crystal & symmetry & method & remark & result \\
\hline
Nb2Ni5Te6 & P-1 & r2SCAN & - & formation enthalpy -0.37 eV atom⁻¹ \\
AuVTi & P4/nmm & r2SCAN & - & DOS at the Fermi level 1.01 per eV per atom \\
AlMo2Nb2C3 & P6_3/mmc & r2SCAN & - & bulk modulus K 236 GPa \\
Ru6TaSc5 & Cmmm & r2SCAN & - & V/N 16.1 A^3/atom \\
In5Ni2Zr4 & P2/m & r2SCAN & - & lightness (L*) 78; color coordinate a* 0.00; b* value 2; C* (CIELAB color) 2 \\
BiRhBa & C2/m & r2SCAN+rVV10 & - & second-order elastic constant C44 20.4 GPa; second-order elastic constant C55 15.8 GPa; second-order elastic constant C66 23.9 GPa; second-order elastic constant C15 1.6 GPa; second-order elastic constant C25 -0.2 GPa; second-order elastic constant C35 -5.9 GPa \\
ZnAu4Pd & C2/m & r2SCAN & metallic, and in good metals electrons carry most of the heat & ratio of bulk modulus to shear modulus 7.41; P-wave velocity VP 3.35 km s⁻¹; sound velocity vT (shear mode) 1.13 km s⁻¹; Debye sound velocity vD 1.29 km s⁻¹; TD 151 K; κ_min 0.48 W/m-K \\
IrSrGe2 & Cmcm & r2SCAN & - & EFG Vzz (Sr) 2.20 ×10²¹ V/m²; EFG asymmetry parameter η at the Sr site 0.12; modulus of the strontium nuclear quadrupole coupling e²Qq/h 16.2 MHz; highest-frequency Sr NQR line 2.70 MHz \\
Rb2NbI5Cl & I4mm & HSE06 & - & size of the largest magnetic moment inside any niobium atomic sphere 0.62 μB \\
TaI2Br2 & Immm & r2SCAN+rVV10 shifted to the HSE06 gap & - & n(0) 2.47; electronic contribution to the dielectric constant 6.12; refractive index at a wavelength of 589 nm 2.78; long-wavelength refractive-index anisotropy 0.207; Δn(589 nm) 0.303; E_onset (direct absorption, α = 1/μm) 2.41 eV \\
MoWV2 & P4/mmm & r2SCAN & - & mean imaginary part of the interband dielectric function from 800 to 2500 nm 30 \\
Tl2KBS3 & P2_1/m & r2SCAN+rVV10 & - & 3p-projected electron count per S site in the occupied bands 4.6; occupied S 3p band center relative to the valence band maximum -2.50 eV \\